compound  symmetry  system  method  remark  result
Ca8Pt5Au  I-4, No. 82  Sc_Ca (3-fold site), 1 in 16  HSE06  doubtful: this method may have relaxed the cell to another structure than the given one  DOS near EF (about ±0.4 eV) 0.365 states/eV per atom
(0001) Mg4PdZn2 surface  R-3m, No. 166  21.6 Å film  PBEsol  -  vacuum work function 3.41 eV